{"formula": "Li6TaNbO8", "sg": "Pm, #6", "xc": "PBEsol+DMFT", "computed energy gap [eV]": 6.2}
{"formula": "Ni2SnSb", "sg": "Pmmn", "case": "Cd substituting for Sb, 1 in 8", "xc": "r2SCAN", "a [Å]": 3.950, "length of lattice vector b [Å]": 5.049, "length of lattice vector c [Å]": 6.816, "avg. dopant–NN distance (6 neighbors) [Å]": 2.656, "per-atom volume change ΔV/V0 [%]": -0.060}
{"formula": "Mo2As3", "sg": "P21/m, #11", "xc": "TM", "remark": "doubtful: it includes the strain energy of another functional's geometry", "E_f [eV per atom]": -0.3}
{"formula": "scandium oxide chloride", "sg": "Pmmn, #59", "xc": "r2SCAN+D3(BJ)", "remark": "doubtful", "direction-averaged hole mass mh (harmonic mean) [m_e]": 0.928}
{"formula": "Co2HfSi2", "sg": "I4/mmm, #139", "case": "iridium replacing hafnium, substitution level 1/5", "xc": "PBEsol", "density of states within about 0.4 eV of the Fermi energy [states/eV per atom]": 0.570}
{"formula": "Cs2SnBr2Cl4", "sg": "I4/mmm", "xc": "evGW0@r2SCAN", "computed energy of the lowest unoccupied state relative to the highest occupied state [eV]": 5.004}
{"formula": "Co23B6", "sg": "Fm-3m, #225", "case": "manganese replacing cobalt (next to 12 Co), substitution level 1/23", "xc": "PBEsol", "a [Å]": 10.29, "avg. dopant–NN distance (12 neighbors) [Å]": 2.474, "per-atom volume change ΔV/V0 [%]": 0.422}
{"formula": "ordered RhGa0.25Al0.75", "sg": "P4/mmm, #123", "case": "ruthenium replacing rhodium, substitution level 1/16", "xc": "r2SCAN", "substitutional energy [eV]": 0.3}
{"formula": "HfPdCuSi2", "sg": "I-4m2, #119", "xc": "PBEsol", "bulk elastic modulus [GPa]": 174}
{"formula": "caesium hexachloroplumbate(IV)", "sg": "P-3m1, #164", "case": "(10-10)-oriented surface, film thickness 18.9 Å", "xc": "HSE06", "surface energy γ [J/m²]": 0.1}
{"formula": "Fe7Co", "sg": "I4/mmm, #139", "xc": "PBEsol", "bulk elastic modulus [GPa]": 206}
{"formula": "BeZnSe2", "sg": "Pmc21, #26", "xc": "r2SCAN", "V/N [Å³/atom]": 20}
{"formula": "Cs3K3H4F2", "sg": "C2, #5", "xc": "HSE06", "computed energy gap [eV]": 4.1}
{"formula": "LaZnSi", "sg": "I41md, #109", "case": "neutral hydrogen interstitial defect, supercell of 30 atoms", "xc": "PBEsol", "density of states within about 0.4 eV of the Fermi energy [states/eV per atom]": 0.574}
{"formula": "ordered Si0.5Ge0.1875Sn0.3125", "sg": "P1, #1", "case": "neutral germanium-site vacancy (next to 1 Si and 3 Sn), 32 atoms per supercell, pure elements as reference", "xc": "HSE06", "remark": "doubtful: it includes the strain energy of another functional's geometry", "defect formation enthalpy ΔHf [eV]": 2.3}
{"formula": "LuMoO4Cl", "sg": "P-1, #2", "case": "(010)-oriented surface, film thickness 11.9 Å", "xc": "HISS+SOC", "EA [eV]": 4.9}
{"formula": "Ti5Te4", "sg": "I4/m, #87", "case": "chlorine replacing tellurium, substitution level 1/12", "xc": "r2SCAN", "substitutional energy [eV]": 0.2}
{"formula": "Ti5Ir3", "sg": "P4/mmm, #123", "case": "ruthenium replacing iridium (site 2 of 2), substitution level 1/12", "xc": "r2SCAN", "a [Å]": 3.065, "length of lattice vector c [Å]": 12.87, "avg. dopant–NN distance (8 neighbors) [Å]": 2.668, "per-atom volume change ΔV/V0 [%]": -0.234}
{"formula": "ZnGa4GeN6", "sg": "Cm, #8", "case": "neutral gallium-site vacancy (site 2 of 2), supercell of 36 atoms", "xc": "HSE06", "computed widest band gap in the vicinity of the Fermi level [eV]": 1.119, "computed energy of the lowest unoccupied state relative to the highest occupied state [eV]": 1.119, "net μ_spin per cell [Bohr magnetons]": 3, "maximum local spin moment [Bohr magnetons]": 0.679}
{"formula": "Mg7ScRh2Ag6", "sg": "I4mm, #107", "xc": "r2SCAN", "V/N [Å³/atom]": 17}
{"formula": "InGa2As3", "sg": "P1, #1", "xc": "HSE06", "computed widest band gap in the vicinity of the Fermi level [eV]": 0.916, "computed energy of the lowest unoccupied state relative to the highest occupied state [eV]": 0.916}
{"formula": "tetragonal zircon bismuth vanadium tetraoxide", "sg": "I41/amd, #141", "case": "(100)-oriented surface, film thickness 7.3 Å", "xc": "HISS+SOC", "computed energy gap [eV]": 4.6}
{"formula": "HfTi5N5", "sg": "C2/m, #12", "xc": "PBEsol", "bulk elastic modulus [GPa]": 251}
{"formula": "ZrCu4Zn", "sg": "F-43m", "case": "neutral Zr vacancy, 24-atom cell", "xc": "HSE06", "density of states within about 0.4 eV of the Fermi energy [states/eV per atom]": 0.365}